{"formula": "hydroxylated wurtzite ZnO(0001) (5.6 bridging OH/nm²)", "case": "O atom (bonded to H and O, and to Zn of the surface; donating an H bond to O; one of 2 alike) of intact adsorbed H2O2, coverage 0.92 per nm²", "xc": "r2SCAN ΔSCF on r2SCAN+rVV10 geometries", "remark": "the slab has an unscreened polarization field; at best metastable, as a reacted form is lower; a bond of the surface opens; less sure, as electrons probably drifted into a level that the hole pulls down", "final-state contribution to the O 1s core-level shift relative to the substrate peak [eV]": 0.93}